{"compound": "Co1 Pt1 Si1", "space_group": "F-43m, cubic", "method": "DFT (LDA)", "density of states within about 0.2 eV of the Fermi energy [states/eV per atom]": 0.504, "avg. Fermi velocity vF [10⁵ m/s]": 5.725}
{"compound": "Ti2RhNi", "space_group": "P4/mmm", "system": "on the lattice of Sc2RhNi", "method": "hybrid DFT (HSE06)", "density of states within about 0.2 eV of the Fermi energy [states/eV per atom]": 0.972, "avg. Fermi velocity vF [10⁵ m/s]": 3.097}
{"compound": "Al1 Ga1 Hf4 N2", "space_group": "P-6m2, hexagonal", "method": "DFT (r2SCAN)", "density of states within about 0.2 eV of the Fermi energy [states/eV per atom]": 0.303}
{"compound": "TiPd2", "space_group": "I4/mmm", "method": "TPSS", "density of states within about 0.2 eV of the Fermi energy [states/eV per atom]": 0.698, "avg. Fermi velocity vF [10⁵ m/s]": 3.145}
{"compound": "Nb2Co", "space_group": "I4/mcm", "system": "+3% biaxial strain in the (110) plane", "method": "hybrid DFT (HSE06)", "density of states within about 0.2 eV of the Fermi energy [states/eV per atom]": 0.541, "energy difference ΔE with respect to the unstrained lattice [meV/atom]": 12.63, "average of the two in-plane principal stresses (tension taken as positive) [GPa]": 4.305}
{"compound": "Nb2 Pt1 Ta2", "space_group": "Cm, monoclinic", "system": "uniaxial [010] strain of +1.2%", "method": "DFT-PBEsol", "density of states within about 0.2 eV of the Fermi energy [states/eV per atom]": 0.788, "energy difference ΔE with respect to the unstrained lattice [meV/atom]": 1.383, "uniaxial tensile stress (negative in compression) [GPa]": 2.050}
{"compound": "In3Te4", "space_group": "R-3m", "system": "-0.75% uniaxial strain along [1-100]", "method": "r²SCAN+D3(BJ)-ATM+SOC", "density of states within about 0.2 eV of the Fermi energy [states/eV per atom]": 0.201}
{"compound": "Au1 Ga1 Li2", "space_group": "F-43m, cubic", "method": "optB86b-vdW", "density of states within about 0.2 eV of the Fermi energy [states/eV per atom]": 0.300, "avg. Fermi velocity vF [10⁵ m/s]": 10.21}